Computed values

LiTaNb2O8 (P-1) was studied in PBEsol (remark: doubtful), where its conduction-band effective mass equals 2.11 mₑ. Al4SeS3Te2 (Cm) was studied in HSE06 (remark: doubtful), where its conduction-band effective mass equals 0.50 mₑ. CsAlTe2 (C2/c) was studied in PBEsol, where its conduction-band effective mass equals 0.76 mₑ. Within SG4, BiInS3 (Pnma) is found to have a conduction-band effective mass of 0.41 mₑ. Within optB88-vdW, Zn8S6TeSe (Pm) is found to have a conduction-band effective mass of 0.15 mₑ. Be2Mg4Te3Se2S (Cm) was studied in r2SCAN+D4, where its conduction-band effective mass equals 0.29 mₑ. Mg4CdTe5 (R3m) was studied in SCAN, where its conduction-band effective mass equals 0.17 mₑ. Within HLE17, MgGaAlSe2TeS (P1) is found to have a conduction-band effective mass of 0.31 mₑ. Within PBEsol, HHgOF (Pmn21) (remark: doubtful: the gap is so narrow that the bands may be inverted) is found to have a conduction-band effective mass of 0.46 mₑ. Al4ZrSiO10 (Amm2) was studied in r2SCAN (remark: doubtful), where its conduction-band effective mass equals 2.69 mₑ. Within PBEsol+SOC, In3GaSc2P6 (C222) is found to have a conduction-band effective mass of 0.39 mₑ. Within rVV10, WSTe (R3m) (remark: doubtful: the gap is so narrow that the bands may be inverted) is found to have a conduction-band effective mass of 0.70 mₑ.